{"formula": "Mo(110), with half a layer of O in threefold hollows (2×1)", "case": "recoil ejection of Mo from the surface, kick along the outward normal to the Mo atom, which has 10 Mo-Mo and 1 Mo-O bonds to the surface and lies 1.20 Å below the highest atom, 1.12 nm² cell at 0 K, one trajectory after a recoil of 9.246 eV", "xc": "r²SCAN molecular dynamics", "upward displacement of the Mo atom at 13.78 fs [Å]": 0.58, "upward displacement of the Mo atom at 25.75 fs [Å]": 1.02, "upward displacement of the Mo atom at 41.68 fs [Å]": 1.55, "upward displacement of the Mo atom at 59.28 fs [Å]": 2.08, "upward displacement of the Mo atom at 77.28 fs [Å]": 2.57, "upward displacement of the Mo atom at 98.28 fs [Å]": 3.06}
{"formula": "O vacancy holding one H in amorphous In-Ga oxide (In:Ga = 1:5)", "case": "averaged across sites", "xc": "HSE06 + transition-state theory with r²SCAN prefactors", "remark": "a learned potential made the glass; not checked against measurements", "log10 of the hop rate (s⁻¹) for the lowest-barrier jump of metal-bound H to form a hydroxyl, charge state +1, 100 °C": -3.5, "log10 of the hop rate (s⁻¹) for the lowest-barrier jump of metal-bound H to form a hydroxyl, charge state +1, 250 °C": 1.3, "log10 of the hop rate (s⁻¹) for the lowest-barrier jump of metal-bound H to form a hydroxyl, charge state +1, 400 °C": 4.0}
{"formula": "monoclinic HfO2", "sg": "P21/c", "case": "interstitial Ni, charge +2", "xc": "DFT-r2SCAN", "remark": "such values missed their lab check", "ΔEB(O 1s) relative to the perfect crystal (initial state, mean of 4 atoms 1.9 Å from the defect centre) [eV]": 1.35, "ΔEB(O 1s) relative to the perfect crystal (initial state, mean of 2 atoms 2.7 Å from the defect centre) [eV]": 0.41, "ΔEB(O 1s) relative to the perfect crystal (initial state, mean of 2 atoms 3.1 Å from the defect centre) [eV]": 0.49, "initial-state shift in O 1s core-electron binding energy (ΔCEBE) from its perfect-crystal value, for a single atom 3.4 Å from the defect center [eV]": 0.41, "ΔEB(O 1s) relative to the perfect crystal (initial state, mean of 2 atoms 4.1 Å from the defect centre) [eV]": 0.58}
{"formula": "pristine α-Al2O3(0001)", "case": "N atom (bonded to 2 C and Zr) of intact adsorbed Zr(NMe2)4, areal coverage of 0.73 per square nanometer", "xc": "r²SCAN ΔSCF on r²SCAN+rVV10 geometries", "remark": "not checked against measurements", "core-level shift (CLS) of N 1s relative to N with 2 C and one Zr as bonded neighbours in the isolated Zr(NMe2)4 molecule [eV]": -0.07, "N 1s initial-state CLS (vs. N bonded to 2 C and Zr in gas-phase TDMAZr) [eV]": 0.80, "final-state (screening) part of the N 1s shift (relative to N bonded to 2 C and Zr in gaseous Zr(NMe2)4) [eV]": -0.87}